DFT results

Calculations on atomic H adsorbed on Ru/Si-terminated CsCl-type RuSi(110) precovered with 9.3 SiCl per nm² (0.97 nm² of surface per periodic cell) with rev-vdW-DF2 (remark: the surface itself rearranges; an adsorbed state may be short-lived; the layer has a lower arrangement that the search missed) yield a smallest bond length between H of the adsorbate and Ru of the surface of 1.65 Å.